{"formula": "WP2", "sg": "Cmc21", "case": "(010) surface, 16.7 Å film", "xc": "DFT (PBE)", "DOS near EF (about ±0.2 eV) [states/eV per atom]": 0.321}
{"formula": "Al3Ga2", "sg": "Immm", "xc": "AM05", "DOS near EF (about ±0.2 eV) [states/eV per atom]": 0.392}
{"formula": "ZrP2", "sg": "Pnma", "case": "(010) surface, 7.0 Å film", "xc": "DFT-LDA", "DOS near EF (about ±0.2 eV) [states/eV per atom]": 0.305}
{"formula": "PtPdSi2", "sg": "Pmc21", "xc": "DFT (PBEsol)", "DOS near EF (about ±0.2 eV) [states/eV per atom]": 0.240}